Simulation summary

Formula & System & Functional & Remark & Activation energy of the reaction from the adsorbed state, from the local Arrhenius slope at 250 °C [eV] & log10[k(250 °C)/s⁻¹] for the adsorbed precursor state reacting \\
\hline
W (110), bare & reaction nPrCOOH → C4H7O2* + H* (by C-H scission; nPrCOOH = butanoic acid), 1.13 nm² cell, gas at 10 Pa & transition-state theory on optB88-vdW//r2SCAN+rVV10 & r2SCAN+rVV10 missed its lab check on sticking probabilities; the adsorbed molecule has a nearly broken bond & 0.62 & 7.4 \\